{"compound": "interfacial S in a coherent heterostructure of Cu(111) and two h-BN layers", "system": "energetically preferred site, 0.66 nm² of interface per solute atom, 1:1 surface cells matched at 0°, mismatch strain of 0.7% and 0.7% taken up by BN", "method": "r2SCAN+rVV10", "remark": "an idealized interface, with no sites tried inside the BN", "shortest S-Cu distance from the solute [Å]": 2.53, "shortest S-N distance from the solute [Å]": 3.12, "shortest S-B distance from the solute [Å]": 3.38, "Bader charge of the S solute [e]": -0.79, "Voronoi volume of the S solute [Å³]": 14.4}